formula, space group, case, theory, U solution energy E_sol [eV], dissolution energy of uranium at saturation [eV], lattice volume change per dissolved uranium atom [Å3], U–vacancy binding energy [eV]
WMo, "Cmmm, orthorhombic", uranium dissolved at low concentration, DFT (r2SCAN), 1.46, 1.46, 3.5, 0.84